DFT results

formula & symmetry & method & result \\
\hline
Ga₆ZnBa & P4/mmm & DFT (r2SCAN) & unscreened Drude plasma energy 5.26 eV; minimum unscreened plasma energy over polarizations 3.55 eV; ħω of the lowest plasmon 12.46 eV; Q_LSP (−ε′/ε″) at 633 nm 0.16; αs (opaque sample) 33 %; VLT (10 nm film) 20 % \\
Pt₉Fe₂Ti & P4/mmm & hybrid DFT (HSE06) & computed VBM–CBM gap 0.0 eV \\